Crystal; Space group; Method; Computed band-gap energy [eV]
AlCr2VS6; R3; HSE; 1.52
MnSb2F8; C2/m, monoclinic; HSE; 5.16
CdCN3H6I3; Cc; HSE; 3.81
Sc2Cu3CsS5; Cmcm, orthorhombic; HSE; 2.14